Computed values

corundum-type In2O3 in R-3c, +6.75% shear strain between [1-100] and [11-20]
functional: GGA-PBEsol
strain energy: 11.97 meV per atom
shear stress: 4.412 GPa

Nb2Zr2CN3 in No. 166
functional: rev-vdW-DF2
formation energy: -1.4 eV/atom